Computed values

According to DFT-PBEsol, Ti2ReIr2CoAl2 (space group P-4m2) has a ΘD (elastic) of 440.8 K. According to DFT-PBEsol, Al5 Co2 Ti1 (space group P2/m) has a ΘD (elastic) of 505.6 K. According to PET-OMat-S (machine-learned potential), Al3 In2 P4 Sb1 (space group Imm2) has a ΘD (elastic) of 350.6 K. At the DFT-PBEsol level, Ru2Ni (space group Cmcm) shows a ΘD (elastic) of 517.5 K. At the DFT-r2SCAN level, Cd1 Sb2 Sr2 (space group Cmc21) shows a ΘD (elastic) of 202.0 K. According to DFT-HSE06, YbCl2 (ytterbium(II) chloride) (space group Pnnm) has a ΘD (elastic) of 183.8 K. According to DFT-r2SCAN, Ag1 Al1 Sc4 Se8 (space group P-42m) has a ΘD (elastic) of 159.4 K. At the DFT-HSE06 level, Co2 Mg3 Y2 (space group Cmmm) shows a ΘD (elastic) of 334.9 K. At the DFT-HSE06 level, Ag1 Pt1 Ru6 (space group P2/m) shows a ΘD (elastic) of 466.4 K. At the DFT-PBEsol level, H4 Pt1 Sr2 (space group I4/mmm) shows a ΘD (elastic) of 280.3 K. At the DFT-HSE06 level, Ag1 Ga1 Y1 (space group C2/m) shows a ΘD (elastic) of 300.6 K. According to DFT-r2SCAN, Cr1 Hf2 Zn1 (space group P4/mmm) has a ΘD (elastic) of 270.7 K. According to DFT-r2SCAN, BeCdHgTe3 (space group P3m1) has a ΘD (elastic) of 174.5 K. According to PET-OMat-S (machine-learned potential), Au5 Mn1 (space group Amm2) has a ΘD (elastic) of 156.1 K. According to PET-OMAD-S (machine-learned potential), Ge3 La4 Se3 Y2 (space group Cm) has a ΘD (elastic) of 212.6 K. At the DFT-PBEsol level, O6 Pb1 Si1 Te1 (space group P-6c2) shows a ΘD (elastic) of 399.3 K.